Q: What does r2SCAN give for ZrGaSb [Fdd2]?
A: The mean Bader basin volume (Zr) is 16.0 Å³, the mean Bader basin volume (Ga) is 19.4 Å³ and the mean Bader basin volume (Sb) is 26.3 Å³.

Task: estimate the r2SCAN result for monoclinic Mg₅CdO₆ [C2/m].
Answer: mean Bader basin volume (Mg) 4.6 Å³, mean Bader basin volume (Cd) 12.8 Å³ and mean Bader basin volume (O) 14.0 Å³

Q: What does r2SCAN+rVV10 give for monoclinic C₁₄H₈Cl₄K₂O₅ [C2/c]?
A: The mean Bader basin volume (K) is 20.0 Å³, the mean Bader basin volume (H) is 4.9 Å³, the mean Bader basin volume (C) is 9.5 Å³, the mean Bader basin volume (O) is 17.9 Å³ and the mean Bader basin volume (Cl) is 28.5 Å³.

Task: estimate the r2SCAN result for triclinic AuIrF₆ [P1̄].
Answer: mean Bader basin volume (Au) 19.6 Å³, mean Bader basin volume (Ir) 11.9 Å³ and mean Bader basin volume (F) 13.7 Å³

Q: What does r2SCAN give for monoclinic yttrium orthoarsenate [P2₁/c]?
A: The mean Bader basin volume (Y) is 12.4 Å³, the mean Bader basin volume (As) is 7.4 Å³ and the mean Bader basin volume (O) is 13.6 Å³.

Task: estimate the r2SCAN result for CaAgAuSn [F-43m].
Answer: mean Bader basin volume (Ca) 12.8 Å³, mean Bader basin volume (Ag) 22.1 Å³, mean Bader basin volume (Au) 26.6 Å³ and mean Bader basin volume (Sn) 24.1 Å³

Q: What does r2SCAN+rVV10 give for C14H16N6O2 [Cc]?
A: The mean Bader basin volume (C) is 9.7 Å³, the mean Bader basin volume (H) is 6.0 Å³, the mean Bader basin volume (O) is 15.7 Å³ and the mean Bader basin volume (N) is 13.3 Å³.

Task: estimate the r2SCAN result for triclinic La₃CoSn [P1̄].
Answer: mean Bader basin volume (La) 28.8 Å³, mean Bader basin volume (Co) 19.4 Å³ and mean Bader basin volume (Sn) 39.0 Å³

Q: What does r2SCAN+rVV10 give for orthorhombic La₄AsSe₃ [Cmmm]?
A: The mean Bader basin volume (La) is 23.4 Å³, the mean Bader basin volume (As) is 34.4 Å³ and the mean Bader basin volume (Se) is 33.2 Å³.

Task: estimate the r2SCAN result for RhPt4Cu3 [I4/mmm].
Answer: mean Bader basin volume (Rh) 13.7 Å³, mean Bader basin volume (Pt) 16.5 Å³ and mean Bader basin volume (Cu) 10.1 Å³

Q: What does r2SCAN give for tetragonal Y₅Co₂Si [I4/mcm]?
A: The mean Bader basin volume (Y) is 19.2 Å³, the mean Bader basin volume (Co) is 27.3 Å³ and the mean Bader basin volume (Si) is 38.1 Å³.

Q: What does r2SCAN give for tetragonal YbAgS₂ [I4₁/amd]?
A: The mean Bader basin volume (Ag) is 19.0 Å³, the mean Bader basin volume (Yb) is 14.4 Å³ and the mean Bader basin volume (S) is 25.4 Å³.

Q: What does r2SCAN give for orthorhombic LaMg₄ [Immm]?
A: The mean Bader basin volume (La) is 31.6 Å³ and the mean Bader basin volume (Mg) is 24.4 Å³.

Task: estimate the r2SCAN result for KFeHfS3 [P21/m].
Answer: mean Bader basin volume (K) 20.7 Å³, mean Bader basin volume (Fe) 12.2 Å³, mean Bader basin volume (Hf) 12.5 Å³ and mean Bader basin volume (S) 28.3 Å³

Task: estimate the r2SCAN result for Mg14CuBi [P-6m2].
Answer: mean Bader basin volume (Mg) 13.0 Å³, mean Bader basin volume (Cu) 43.8 Å³ and mean Bader basin volume (Bi) 51.5 Å³

Task: estimate the r2SCAN result for hexagonal YMg₃Ag₂ [P6₃/mmc].
Answer: mean Bader basin volume (Y) 18.4 Å³, mean Bader basin volume (Mg) 8.8 Å³ and mean Bader basin volume (Ag) 42.1 Å³